[PET-MAD-S 1.6 (machine-learned potential)] trigonal RuMo2TiN4 (space group P-3m1, No. 164) (remark: doubtful: the cell is unstable against strain in DFT): elastic tensor component C44 = 157.2 GPa, ν_VRH = 0.286, longitudinal wave speed cL in a polycrystal = 7.253 km s⁻¹, S-wave velocity of the polycrystalline material = 3.972 km s⁻¹, Debye temperature from elastic constants = 615.8 K
[DFT-r2SCAN] Y3AlO6 (space group R-3), neutral Al-on-Y antisite, 40-atom cell, from the pure elements: E_f = 3.0 eV
[rev-vdW-DF2] monoclinic InSb2Te4 (space group C2/m, No. 12): D(E) averaged from about 0.4 eV below to about 0.4 eV above EF = 0.388 states/eV per atom
[DFT-r2SCAN] trigonal CrLiCs2I6 (space group P-3m1, No. 164), neutral vacant Cs site (Vac_Cs), 30 atoms per supercell (remark: doubtful: the moment doesn't fit the electron count, so bands are partly filled on this k-mesh): total magnetization of the cell = 9.738 μ_B, largest local spin magnetic moment μ_spin = 3.172 μ_B
[DFT (LDA)] cubic Ga3Y (space group Pm-3m, No. 221): calculated band gap = 0.0 eV
[GW (G0W0 from PBEsol)] monoclinic W4STe7 (space group Pm, No. 6), Se at the Te position (Se_Te) (site 6 of 7), sublattice concentration 1/14: calculated maximum gap around the Fermi energy = 0.932 eV, calculated energy of the lowest unoccupied state relative to the highest occupied state = 0.932 eV
[DFT-HSE06] monoclinic V2Ga2O7(010) surface (space group C2/m, No. 12), 12.8 Å thick layer (remark: doubtful): electron affinity χ = 4.4 eV
[DFT-r2SCAN] monoclinic Mo3Hf2Si4 (space group P2_1/c, No. 14): D(E) averaged from about 0.4 eV below to about 0.4 eV above EF = 0.520 states/eV per atom
[BEEF-vdW] tetragonal Al12NbTaTi2 (space group P4/mmm, No. 123), Hg at the Al position (Hg_Al) (next to 8 Al and 4 Nb), 2.08% Hg-doped: D(E) averaged from about 0.4 eV below to about 0.4 eV above EF = 0.337 states/eV per atom
[r2SCAN+D3(BJ)] monoclinic Pt2IrMo3(100) surface (space group P2/m, No. 10), 14.6 Å thick layer: D(E) averaged from about 0.2 eV below to about 0.2 eV above EF = 0.664 states/eV per atom
[BEEF-vdW] triclinic Nb2Y2C3 (space group P-1, No. 2), neutral Y-on-Nb antisite defect (Y_Nb), 35 atoms per supercell: D(E) averaged from about 0.4 eV below to about 0.4 eV above EF = 0.462 states/eV per atom
[r2SCAN+SOC] tetragonal AlIr3V2 (space group P4/mmm, No. 123): heat of formation = -0.7 eV per atom
[DFT-PBEsol] La5P4As, (001) film, about 11 Å thick ({110} on the underlying cubic axes), with Ce for the outermost La: mean nearest-neighbour distance = 2.878 angstrom, thickness between the outermost atoms = 8.321 angstrom, nearest-neighbor distance between a substituted site and the rest of the film = 2.797 angstrom
[DFT-HSE06] Hg3Zn2S5 (space group Cm): calculated band gap = 1.3 eV
[DFT-r2SCAN] Ta4GeSi, (101) film, about 8 Å thick: work function Φ = 4.0 eV
[DFT-HSE06] tetragonal CdTl2SiTe4 (space group I-42m, No. 121): calculated band gap = 1.2 eV
[RS-DDH] trigonal Al2Ga6Se5S3 (space group P3m1, No. 156), P at the S position (P_S) (site 2 of 3), sublattice concentration 1/9 (remark: doubtful): calculated maximum gap around the Fermi energy = 0.946 eV
[DFT-r2SCAN] α-Sn (space group Fd-3m, No. 227), substitutional Y (Y_Sn), sublattice concentration 1/32 (remark: doubtful): D(E) averaged from about 0.4 eV below to about 0.4 eV above EF = 0.214 states/eV per atom
[PET-OMat-S (machine-learned potential)] Si2Se, neutral Si-on-Se antisite in a sheet, 24-atom cell, Se-rich: E_f = 2.4 eV
[v2-sregTM] TaB (space group Cmcm), Nb substituting for Ta, 1 in 14: D(E) averaged from about 0.4 eV below to about 0.4 eV above EF = 0.212 states/eV per atom
[DFT-r2SCAN] tetragonal NiIrBaSi2 (space group I-4m2, No. 119), Co at the Ni position (Co_Ni), sublattice concentration 1/5: lattice constant a = 3.957 angstrom, lattice parameter c = 12.85 angstrom, average of the 4 shortest interatomic distances from the doping site = 2.285 angstrom, relative change in volume per atom = -0.318 %
[PBEsol+DMFT] hexagonal Ga3RhY2 (space group P6_3/mmc, No. 194): maximum PM-phase persistent d-shell moment = 0.069 μ_B, largest instantaneous d-electron local moment = 1.220 μ_B, quasiparticle mass enhancement factor m*/mb = 1.032
[BEEF-vdW] orthorhombic Ge3Si (space group Pmma, No. 51), Pb at the Ge position (Pb_Ge) (site 3 of 3), sublattice concentration 1/24 (remark: doubtful: it includes the strain energy of another functional's geometry): ΔE_sub = 1.2 eV
[EAM (force field)] monoclinic AlPtW4MoTi (space group Pm, No. 6): S-wave velocity of the polycrystalline material = 2.738 km s⁻¹, Debye temperature from elastic constants = 357.0 K